DFT results

With LDA, we obtain for ordered K₀.₅Na₁.₅Ga₃ (I4mm, tetragonal) ((001) in-plane biaxial strain of -1.5%) a calculated band gap of 0.00 eV.
Calculations on Cu₃InO₂ (P2, monoclinic) with LDA yield a calculated band gap of 0.00 eV.
With PBEsol+U, we obtain for MnTiSr₂O₆ (Fm3̄m, cubic) (remark: not the ground state) a calculated band gap of 0.96 eV.
Calculations on monoclinic BiBaO₃ (C2/m, monoclinic) with vdW-DF2 yield a calculated band gap of 0.00 eV.
Calculations on Cu6SeTe5 (Cm) with AM05 yield a calculated band gap of 0.00 eV.
Calculations on ZnIn2SiO6 (I4/m) with HSE06 yield a calculated band gap of 2.31 eV.
With PBE0@PBE, we obtain for GeSi2N4 (Pm) a calculated band gap of 5.74 eV.
Calculations on VB₂ (P6₃/mmc, hexagonal) (under 8 GPa pressure) with optB88-vdW yield a calculated band gap of 0.00 eV. In the lab, VB2 (P6/mmm) at ambient pressure shows a band gap of 0 eV (a metal, no gap).
Calculations on ordered GaSe₀.₅S₀.₅ (P6₃mc, hexagonal) (uniaxially strained by -1% along [11̄00]) with mBJ yield a calculated band gap of 1.99 eV.
Calculations on Mg₁₀GeBi (C2, monoclinic) with LDA yield a calculated band gap of 0.00 eV.
Calculations on HfTiO4 (Cmmm) with GW (G0W0@PBE) yield a calculated band gap of 3.75 eV. Experimentally, HfTiO4 (orthorhombic, Pbcn) has an optical gap of 3.42 eV (nanostructure, nanocrystalline sputtered film, allowed indirect transition, optical transmission).
Calculations on TiZrHf₂S₈ (I4̄2m, tetragonal) with HSE06 yield a calculated band gap of 1.51 eV.
Calculations on Sn (Ia3̄, cubic) with revTPSS yield a calculated band gap of 0.00 eV. Experimentally, Sn (α) has a band gap of 0.0 eV (300 K, direct).
With PBE, we obtain for LuO₂ (P4/nmm, tetragonal) a calculated band gap of 0.00 eV.
With HSE06@PBE, we obtain for SnHfGe₂O₈ (I4̄, tetragonal) (uniaxially strained by -1.6% along [001]) a calculated band gap of 4.28 eV.
With HSE06, we obtain for ordered SrSe₀.₂₅S₀.₇₅ (Pm3̄m, cubic) a calculated band gap of 3.29 eV.